Simulation summary

r2SCAN+rVV10 run on monoclinic F1 O7 Sb5 in No. 12 finished: average Bader volume per Sb atom = 21.1 Å3, average Bader volume per O atom = 13.6 Å3, average Bader volume per F atom = 17.7 Å3
DFT (r2SCAN) run on orthorhombic Ga1 Ta1 Zr1 in No. 46 finished: N(EF) including spin-orbit coupling = 0.41 per eV per atom
DFT (r2SCAN) run on tetragonal Ir1 Rh4 Ta5 in No. 123 finished: N(EF) including spin-orbit coupling = 0.71 per eV per atom, cohesion energy calculated with SO coupling = 7.03 eV per atom
r2SCAN+rVV10 run on trigonal Br6 In1 Sr1 Y1 in No. 163 finished: principal EFG component Vzz at the Sr site = 1.63 ×10²¹ V/m², Sr quadrupolar asymmetry parameter ηQ = 0.00, unsigned quadrupole coupling constant (QCC) of Sr = 12.0 MHz, Sr NQR frequency ν_NQR (highest line) = 2.00 MHz, principal EFG component Vzz at the Y site = -0.062 ×10²¹ V/m², Y quadrupolar asymmetry parameter ηQ = 0.00